Crystal	Space group	Case	Method	Result
tantalum (Ta)	Im-3m	random substitution of tantalum by tin, 12.0 for every 100 atomic sites of the perfect crystal	r2SCAN on PBEsol geometries	estimated relative weight of Ta states in the Fermi-level PDOS 97 %; estimated relative weight of Sn states in the Fermi-level PDOS 3 %
cobalt disilicide (CoSi2)	Fm-3m	random substitution of cobalt by silver, 12.1 defects per 100 lattice sites, i.e. 36% of the Co sublattice	r2SCAN on PBEsol geometries	estimated relative weight of Co states in the Fermi-level PDOS 50 %; estimated relative weight of Si states in the Fermi-level PDOS 35 %; estimated relative weight of Ag states in the Fermi-level PDOS 15 %